| Compound | Space group | Theory | Mean imaginary dielectric constant ε₂ due to interband transitions at wavelengths of 800 to 2500 nm |
|---|---|---|---|
| Zr2NiGe | P21/m | r²SCAN | 32 |
| Ni1 Si2 Tb1 | Cmcm, no. 63 | r²SCAN | 19 |
| Cu1 Mg2 Pt5 | I4/mmm, no. 139 | r²SCAN | 34 |
| Nb1 Sc1 Si1 | I4/mmm, no. 139 | r²SCAN | 36 |
| ScZr2TaO | P4/mmm | r²SCAN | 35 |
| TiNbCu2Sn4 | P4mm | r²SCAN | 31 |
| B4 Cr1 Ti1 | P6/mmm, no. 191 | r²SCAN | 37 |
| As3 P1 Te3 Y8 | R$\bar{3}$m, no. 166 | r2SCAN+rVV10 | 12 |
| Co1 Cu1 Sc2 | P4/mmm, no. 123 | r²SCAN | 28 |
| Ga5 Nb2 | P4/mbm, no. 127 | r²SCAN | 38 |
| Nb3 Ni1 Ru2 | Cmmm, no. 65 | r²SCAN | 58 |
| tetradymite-type Hf$_2$PTe$_2$ | R$\bar{3}$m, no. 166 | r2SCAN+rVV10 | 9.1 |